Calculated properties

At the DFT (r2SCAN) level, Ru$_{2}$TaY (P4/mmm) shows a magnetic moment of 0.00 μB per atom.